DFT results

Hf<sub>2</sub>ZrIrAg<sub>2</sub>Al<sub>3</sub> (#38) | DFT (r2SCAN) | width of hyperbolic range: 0.00 eV | mean interband ε2 from 800 to 2500 nm: 29
Sr<sub>2</sub>Ca<sub>4</sub>Sb<sub>3</sub>F<sub>2</sub> (#139) | r²SCAN+rVV10 | width of hyperbolic range: 0.08 eV | mean interband ε2 from 800 to 2500 nm: 3.9
CaGa (Pnma) | DFT (r2SCAN) | width of hyperbolic range: 0.00 eV | mean interband ε2 from 800 to 2500 nm: 26
La<sub>3</sub>Ni<sub>2</sub>Si<sub>2</sub> (#71) | DFT (r2SCAN) | width of hyperbolic range: 0.00 eV | mean interband ε2 from 800 to 2500 nm: 35
LaPdZn<sub>2</sub>In (#44) | DFT (r2SCAN) | width of hyperbolic range: 0.00 eV | mean interband ε2 from 800 to 2500 nm: 39
K<sub>8</sub>CaTe<sub>6</sub> (#121) | r²SCAN+rVV10 | width of hyperbolic range: 1.53 eV | mean interband ε2 from 800 to 2500 nm: 0.27
CaScMg<sub>2</sub>Au<sub>4</sub> (#166) | DFT (r2SCAN) | width of hyperbolic range: 0.00 eV | mean interband ε2 from 800 to 2500 nm: 36
Rh<sub>6</sub>AuIn<sub>5</sub> (#65) | DFT (r2SCAN) | width of hyperbolic range: 0.00 eV | mean interband ε2 from 800 to 2500 nm: 27